First-principles data

Calculations on monoclinic Al2Ga2P3N [No. 8] (superlattice with 2/2 periodicity) with DFT (LDA) yield a mean nearest-neighbour distance of Ga of 2.072 Å and a mean nearest-neighbour distance of Al of 1.963 Å.